When Ca2ScSe3 [Immm] is calculated with rVV10, the DOS near EF (about ±0.2 eV) is 0.442 states/eV per atom.
When WPtCu [P4/nmm, No. 129] is calculated with PBEsol, the DOS near EF (about ±0.2 eV) is 0.471 states/eV per atom, the G_VRH is 101.1 GPa, the VRH Young's modulus is 267.1 GPa, the elastic constant C11 is 464.1 GPa, the elastic constant C12 is 139.5 GPa and the elastic constant C13 is 185.1 GPa.
When Sc2HgIn [Fm-3m, No. 225] is calculated with AM05, the DOS near EF (about ±0.2 eV) is 0.993 states/eV per atom and the ⟨vF⟩ is 2.347 10⁵ m/s.
We ran r2SCAN on C3Si2 [Imm2, No. 44] and found that its DOS near EF (about ±0.2 eV) is 0.132 states/eV per atom.